First-principles data

| Formula | System | Method | Remark | Result |
|---|---|---|---|---|
| SiO2 on Si(001) under 1.5% biaxial tension | Si atom (bonded to 4 O at 1.61 to 1.63 Å; 1.1 Å into the amorphous SiO2 from the interface) in a stack | r2SCAN ΔSCF on HSE06 geometries | atoms' shifts narrowly missed their lab check; one small model of the interface; the frozen core made Si's shifts 12% too large in test molecules; includes this model's interface dipole | core-level Si 2p binding-energy shift (relative to the mean line inside the Si) 3.86 eV |
| silicon | complex formed by nitrogen at an interstitial site and oxygen at an interstitial site (N_i–O_i), charge -1, atom: Si with 1 O at 1.64 Å, 1 N at 1.72 Å and 2 Si at 2.33 Å, 1.6 Å from the defect | r2SCAN ΔSCF | such values missed their lab check; one k-point can split like atoms by about 0.3 eV; the frozen core may make Si's shifts 10 to 20% too large | core-level Si 2p binding-energy shift (relative to the perfect crystal) 0.95 eV; initial-state part of the Si 2p shift (relative to the perfect crystal) 0.41 eV; final-state (screening) part of the Si 2p shift (relative to the perfect crystal) 0.54 eV |